r²SCAN predicts that an Al_Zn center in sphalerite zinc selenide (charge +1, atom: Se with 1 Al at 2.41 Å and 3 Zn at 2.51 Å, 2.4 Å from the defect) has a ground-state Bader charge of Se of -1.06 e and a Bader charge difference Δq of Se (defective minus pristine crystal) of -0.26 e.
binary-encounter-Bethe (BEB) theory on Hartree-Fock orbitals with an ωB97M-V threshold predicts that gaseous AsMe2(NiPr2) (name: (diisopropylamino)dimethylarsine) (remark: not checked against measurements) has an electron-impact ionisation rate coefficient for Maxwellian electrons at kT = 2 eV of 9.8e-16 m³/s, an electron-impact ionisation rate coefficient for Maxwellian electrons at kT = 3 eV of 6.4e-15 m³/s, an electron-impact ionisation rate coefficient for Maxwellian electrons at kT = 5 eV of 3.8e-14 m³/s and an electron-impact ionisation rate coefficient for Maxwellian electrons at kT = 10 eV of 1.9e-13 m³/s.
PBEsol ΔSCF on r²SCAN+rVV10 geometries predicts that an F atom (bonded to Cl; accepting an H bond from O; one of 3 alike) of intact adsorbed ClF3 on Si0.5Ge0.5(100) with Si–OH and Ge–H on every dimer, alternating sides along the dimer row (surface concentration Γ = 0.82 nm⁻²) (remark: one random arrangement of the alloy; at best metastable, as a reacted form is lower; less sure, as electrons probably drifted into a level that the hole pulls down) has a F 1s core ionization energy (relative to the vacuum level of the surface with no adsorbate, calibrated using one experimental peak) of 688.32 eV.
RPBE gives B at the Σ13 (431)[-111] symmetric tilt grain boundary in bcc W (one solute atom per 1.02 nm²) (remark: the same calculation in r2SCAN missed its lab check) a minimum segregation energy over all sites, relative to an interstitial site in bulk W (negative if bound) of -2.99 eV.
optB88-vdW//rev-vdW-DF2 gives bond scission in Mo(NH3)P* to give MoP* and NH3* on a β-Mo2N(001) slab terminated by Mo and N atoms (remark: the same calculation in rev-vdW-DF2 missed its lab check) an intrinsic activation energy of the surface step, from the adsorbed reactant of 0.84 eV.
LDA gives the polar Pca2₁ phase of Hf0.75Zr0.25O2 with 12.5 cat.% La and compensating vacancies on 3.12% of O sites (stress-free, single Hf21Zr7La4O62 special quasirandom structure, lowest-barrier path found without constraints for polarization reversal in 32 formula units) (remark: not checked against measurements) an energy barrier for polarization reversal of 81.0 meV per formula unit.
rev-vdW-DF2 predicts that an ordered monolayer of the amine C4H11N (R-NH2 → RNH2*, R = butyl) on bare rutile TiO2(110) (remark: not checked against measurements; sensitive to the slab's thickness; a small difference, which magnifies errors) has an energy change per molecule added on taking the packing density from 2.61 to 3.49 per nm² (negative if energy is released) of -1.0 eV.
r²SCAN gives Pt migration by the vacancy mechanism in Mo3Al [Pm-3n] (on Mo's site, paired with a vacancy of Mo) (remark: this method missed its lab check; an upper bound) a diffusion activation energy at constant vacancy concentration of 2.48 eV.